Formula & Space group & Case & Method & Result \\
\hline
trigonal NbZrTe4 & No. 164 & point defect H_i (q = 0), 24-atom cell & HSE06+D3(BJ) & density of states within about 0.4 eV of the Fermi level 0.332 states/eV per atom \\
orthorhombic ordered PbCd3Se2Te1.5S0.5 & No. 42 & - & DFT (PBEsol) & mean electron mass 0.24 electron masses \\
hexagonal Zn3CuAgLa & No. 187 & - & r2SCAN meta-GGA & lattice constant a 5.375 Å; lattice constant c 4.330 Å \\
Al4Zr2C5 & R-3m & Bi substituting for Al (site 1 of 2), 1 in 12 & r2SCAN meta-GGA & density of states within about 0.4 eV of the Fermi level 0.076 states/eV per atom \\